formula & space group & system & functional & remark & result \\
\hline
NbSi2 & P6222 & dissolved Cu, rich limits set by the pure elements or spontaneous vacancies, ignoring other compounds & PBEsol on r2SCAN geometries & not checked against measurements & equilibrium E$_a$ for interstitial diffusion from the ground-state site, Nb-rich 3.37 eV; equilibrium E$_a$ for interstitial diffusion from the ground-state site, Si-rich 2.39 eV \\
RuSi & Pm-3m & dissolved Cr, rich limits set by the pure elements or spontaneous vacancies, ignoring other compounds & RPBE on r2SCAN geometries & not checked against measurements; this route is in doubt & equilibrium E$_a$ for interstitial diffusion from the ground-state site, Ru-rich 6.25 eV; equilibrium E$_a$ for interstitial diffusion from the ground-state site, Si-rich 6.72 eV \\
Mo$_2$C (dimolybdenum carbide) & Pbcn, No. 60 & Pd in solid solution, rich limits set by the pure elements or spontaneous vacancies, ignoring other compounds & DFT (r2SCAN) & not checked against measurements & equilibrium E$_a$ for interstitial diffusion from the ground-state site, Mo-rich 4.66 eV; equilibrium E$_a$ for interstitial diffusion from the ground-state site, C-rich 4.92 eV \\
TaSi$_2$ (tantalum disilicide) & P6$_2$22, No. 180 & V in solid solution, rich limits set by the pure elements or spontaneous vacancies, ignoring other compounds & DFT (r2SCAN) & not checked against measurements & equilibrium E$_a$ for interstitial diffusion from the ground-state site, Ta-rich 4.94 eV; equilibrium E$_a$ for interstitial diffusion from the ground-state site, Si-rich 6.32 eV \\